Computed values

PBEsol predicts that HfGeN₂O (No. 9) has a min. optical phonon freq. at Γ (imag. as negative) of 97.63 cm-1, a mean clamped-ion dielectric constant of 4.176 and a static refractive index n(0) averaged over directions of 2.044.
MACE-MPA-0 (machine-learned potential) predicts that Hf₃MoRu₂ intermetallic (No. 123) has a min. optical phonon freq. at Γ (imag. as negative) of 66.82 cm-1.
PET-OMat-S (machine-learned potential) predicts that the cesium silver bromide Cs₅AgBr₄ (No. 139) has a min. optical phonon freq. at Γ (imag. as negative) of 13.26 cm-1.
PBEsol predicts that Mg₂Au₄CuSn intermetallic (No. 166) has a min. optical phonon freq. at Γ (imag. as negative) of 45.49 cm-1.
MACE-MPA-0 (machine-learned potential) predicts that In₂Al₃PAs₄ (No. 8) has a min. optical phonon freq. at Γ (imag. as negative) of 51.14 cm-1.
SevenNet-l3i5 (machine-learned potential) gives PdNiCu₂ intermetallic (No. 166) a min. optical phonon freq. at Γ (imag. as negative) of 70.47 cm-1.
PET-MAD-S 1.6 (machine-learned potential) gives RuRhAlSi (F-43m) a min. optical phonon freq. at Γ (imag. as negative) of 212.2 cm-1.
PBEsol predicts that CoPt₅Cu₄ intermetallic (No. 123) has a min. optical phonon freq. at Γ (imag. as negative) of 43.62 cm-1.
PBEsol predicts that the strontium lanthanum zinc silicide SrLaZn₂Si₂ (No. 164) has a min. optical phonon freq. at Γ (imag. as negative) of 94.55 cm-1.
PET-OMAD-S (machine-learned potential) gives Ti4Nb2Mo (P-1) a min. optical phonon freq. at Γ (imag. as negative) of 96.82 cm-1.
EAM (force field) gives CoPt2Ni (Pmm2) a min. optical phonon freq. at Γ (imag. as negative) of 80.26 cm-1.
PBEsol predicts that MgLa2SiO6 (I4/m) (remark: doubtful: two programs disagree under PBEsol) has a min. optical phonon freq. at Γ (imag. as negative) of -37.18 cm-1.
SevenNet-0 (machine-learned potential) gives the lithium tantalum ruthenium silicide LiTaRuSi (No. 216) a min. optical phonon freq. at Γ (imag. as negative) of 105.0 cm-1.
MACE-MPA-0 (machine-learned potential) gives the barium technetium oxide Ba₃TcO₆ (No. 12) a min. optical phonon freq. at Γ (imag. as negative) of 59.96 cm-1.
PBEsol predicts that Ca2PbBr6 (P-31m) has a min. optical phonon freq. at Γ (imag. as negative) of 24.43 cm-1.
PBEsol gives Pd₃Ni₂ intermetallic (No. 15) a min. optical phonon freq. at Γ (imag. as negative) of 70.01 cm-1.